Calculated properties

1. cyclo[CH(CH3)CH2CH2CH2CH2] adsorbed on Pt(111): r²SCAN+rVV10//rev-vdW-DF2 (remark: the same calculation in rev-vdW-DF2 missed its lab check on binding energies) ΔG of adsorption at 200 °C and a pressure of 10 Pa, harmonic adsorbate model 0.22 eV, ΔG of adsorption at 300 °C and a pressure of 10 Pa, harmonic adsorbate model 0.47 eV, ΔG of adsorption at 400 °C and a pressure of 10 Pa, harmonic adsorbate model 0.72 eV
2. cubic Al2 Li1 Pd1 in Fm-3m, #225, r2SCAN-relaxed structure: LAK + Boltzmann transport with a constant relaxation time (remark: the same calculation in r2SCAN missed its lab check on Hall coefficients for a constant mean free path) ordinary Hall coefficient for ω_cτ ≪ 1 at 295 K (R_H < 0 for electrons) 1.73 ×10⁻¹⁰ m³/C
3. β-silicon nitride in P6_3/m, #176, magnesium atom occupying a silicon lattice site paired with a hydrogen interstitial, charge 0, Cs symmetry, local vibrational mode: the 3rd highest of 3 found about its light atoms, mostly of atoms other than the defect's H, in a phonon gap: r2SCAN (remark: may lie within the host's longitudinal optical band) fractional contribution to the kinetic energy of the mode from one nitrogen atom located 1.03 Å from the defect hydrogen 0.43, fraction of the mode's kinetic energy on a nearby Si atom (larger contribution of 2 such atoms) 0.15, fractional contribution of a nearby silicon atom to the kinetic energy of the mode (lesser of 2 such contributions) 0.13, fractional contribution to the mode kinetic energy from a N atom in the neighbourhood of the defect 0.03
4. freestanding Hf0.5Zr0.5O2 membrane with (010) faces and 6 cation layers, derived from the monoclinic P21/c polymorph, layer-by-layer Hf/Zr alternation, 2 O per surface exchanged for F (2 F per O) in a 27 Å² cell: one-shot HSE06 on r²SCAN+rVV10 orbitals and geometries (remark: not checked against measurements; the k-mesh can miss a band edge) ionization energy averaged over both surfaces 9.88 eV, average electron affinity (EA) of the top and bottom surfaces 4.25 eV, calculated band-gap energy (counting any surface states) 5.6 eV
5. otherwise H-covered Si(001)-2×1, with its top layer of Ge, gain peak (mostly the antisymmetric stretch of H bonded to B and Ge) in the infrared difference spectrum (after less before, reacting groups only, field normal to the surface, 20 cm-1 line width) of the step B2H6(g) → BH3* + BH3(g) (at the two atoms of one dimer (bare Ge and bare Ge)), cell area 2.4 nm²: r²SCAN+rVV10 (remark: the product may have lower forms) harmonic vibrational wavenumber ν̃ 1333 cm^-1
6. GeH(NH3)⁺ + H + 2e⁻ channel in electron ionization of gaseous GeH2(NH3): B2GP-PLYP-D3(BJ)//ωB97X-D3(BJ) (remark: not checked against measurements) thermodynamic threshold energy at 0 K 9.21 eV
7. CoSi2 in Fm-3m, interstitial In: RPBE (remark: not checked against measurements; may not be converged with the cell's size) ΔE_f relative to the most stable In site (Co-rich limit set by E_f = 0 for a native defect) 2.89 eV, ΔE_f relative to the most stable In site (Si-rich limit set by E_f = 0 for a native defect) 2.43 eV, E_f − E_f,min for In sites at mid-range chemical potentials 2.66 eV
8. a-InGaZnO4 obtained at a quenching rate of 3 K ps⁻¹, O atom (neighbours Ga at 1.78 Å (which has 4 O), Zn at 1.98 Å (4 O), In at 2.08 Å (6 O); 3.25 Å from the defect) at an O vacancy holding one H (charge -1; as H on metal; the missing O was bonded to 2 Ga and 2 Zn; nearest metals Zn at 1.3 Å, Zn at 1.6 Å, Ga at 2.3 Å, In at 2.8 Å and Ga at 3.2 Å): r2SCAN (remark: such values missed their lab check; a learned potential made the glass; it may ionize in a larger cell; metals trap two of the electrons, and in HSE06 such forms are almost never as stable as charge +1) ¹⁷O quadrupole coupling C_Q (eQV_zz/h) 4.76 MHz, η_Q 0.50
9. antiparallel bilayer ZrSe2 with AbC AcB stacking, under +4% biaxial strain, stacking listed bottom to top, anions in uppercase: optB86b-vdW (remark: not checked against measurements; sensitive to the choice of valence shells) vertical distance between the nearest atomic planes of adjacent layers 3.075 Å
10. rock salt magnesia, gallium atom occupying a magnesium lattice site, q = +1, defect density 1×10²⁰ cm⁻³, without phonon-carrier scattering: HSE06 (partly with r²SCAN force constants) + T-matrix and Boltzmann transport (remark: the same calculation in r2SCAN missed its lab check on dopants that give free carriers) LTC at 300 K with the defect modelled solely by its mass difference ΔM 46.5 W/m-K
11. bare W(110), surface W atom (bonded to 10 W, and to F and Cl of the adsorbate; 0.1 Å above the adsorbate-free surface's top heavy atom) beside reacted ClF3 (split into Cl (on W) and 3 × F (on W)), coverage 0.88 per nm²: r²SCAN on r²SCAN+rVV10 geometries (remark: other products may be lower) initial-state Bader charge of W (no core hole) 0.24 e, QTAIM charge of W in the presence of the core hole, including the hole's charge -0.28 e
12. N2-for-Se substitution in a suspended 2H-MoSe2 monolayer: r²SCAN+rVV10 + spin-orbit coupling (remark: the same atoms are lower as another defect; such values missed their lab check) charge-state transition level (+/0) referenced to the VBM 0.08 eV, charge-state transition level (+/0) under the CBM 1.38 eV, vacuum-aligned ε(+1/0) -5.40 eV, charge-state transition level (0/-) referenced to the VBM 1.55 eV, charge-state transition level (0/-) under the CBM -0.09 eV, vacuum-aligned ε(0/-1) -3.93 eV
13. CsCl-type ruthenium monosilicide in Pm-3m, #221: r2SCAN lattice parameter along the a axis 2.9137 Å [experimental value: a = 2.909 Å (CsCl type)]
14. alpha-quartz silicon dioxide, carbon atom occupying a silicon lattice site paired with a copper interstitial, charge +2, spin 1/2, about C1 symmetry, nucleus: Cu with 3 O at 1.80 to 2.14 Å and 1 Si at 2.61 Å, part of the defect and with the most spin: HSE06 (remark: transition-metal guests' couplings missed their lab check; much of the isotropic part may be the PAW potential's error; the orbital term is left out, and may be large) smallest-magnitude principal value of the ⁶³Cu hyperfine tensor 83.7 MHz, ⁶³Cu principal hyperfine coupling constant (intermediate in magnitude) 417 MHz, ⁶³Cu principal hyperfine coupling constant (largest in magnitude) 1059 MHz, core spin-polarization contribution to A_iso(⁶³Cu) -208 MHz
15. gaseous GeBr3, name: tribromogermyl radical: binary-encounter-Bethe (BEB) theory on Hartree-Fock orbitals with an ωB97M-V threshold (remark: not checked against measurements) total cross section for ionization by electron impact at 10 eV 0.100 Å², total cross section for ionization by electron impact at 12 eV 0.467 Å², total cross section for ionization by electron impact at 15 eV 2.81 Å², total cross section for ionization by electron impact at 20 eV 6.72 Å², total cross section for ionization by electron impact at 30 eV 11.3 Å², total cross section for ionization by electron impact at 50 eV 14.3 Å²
16. O3 adsorbed on bare monoclinic HfO2(001), coverage 0.95 per nm², intact: rev-vdW-DF2//r²SCAN+rVV10 (remark: the surface is metastable, as it has a lower form; at best metastable, as a reacted form is lower in r2SCAN+rVV10; a bond of the surface opens) electronic adsorption energy ΔE_ads, exothermic negative -1.46 eV